First-principles data

tetragonal CdHgS2 in I-42d, tetragonal
functional: DFT-HSE06
formation energy: -0.52 eV/atom

monoclinic HfV2O6 in C2/m, monoclinic
functional: DFT-r2SCAN
magnetic moment: 0.22 μB/atom